crystal; space group; case; theory; remark; result
Ti5Mo4; P-3m1; -2.4% biaxial strain in the (10-10) plane; PET-OMat-S (machine-learned potential); -; "strain energy per atom 8.053 meV/atom; avg. in-plane stress (+ = tension) -3.753 GPa"
alpha-SnO; P4/nmm, No. 129; uniaxial strain ε = +1.2% along [110]; r2SCAN+D3(BJ); -; "strain energy per atom 1.423 meV/atom; axial stress under uniaxial loading (tensile positive) 2.221 GPa"
Sc2HfTiRu2Co2; P4mm, No. 99; +1.12% [001]/[110] shear strain; CHGNet 0.3.0 (machine-learned potential); -; "strain energy per atom 0.098 meV/atom; stress in shear 0.155 GPa"
monoclinic AlNbO4; -; +1.5% [100]/[010] shear strain; PBEsol; -; "strain energy per atom 0.493 meV/atom; stress in shear 0.895 GPa"
Sc2GeAt2; R-3m, No. 166; (0001) biaxial strain, ε = -1%; r2SCAN+D3(BJ); -; "strain energy per atom 2.204 meV/atom; avg. in-plane stress (+ = tension) -1.059 GPa"
TiTa5Ge3; R3, No. 146; (0001) biaxial strain, ε = -0.8%; PET-OMat-S (machine-learned potential); -; "strain energy per atom 1.394 meV/atom; avg. in-plane stress (+ = tension) -1.416 GPa"
Nb2ZrSeTe5; P3m1, No. 156; (0001) biaxial strain, ε = +2.4%; rev-vdW-DF2; doubtful; strain energy per atom 10.07 meV/atom
Ti2Fe2Rh2GaAl; P-4m2, No. 115; +4.5% [100]/[001] shear strain; PBEsol; -; "strain energy per atom 9.777 meV/atom; stress in shear 5.418 GPa"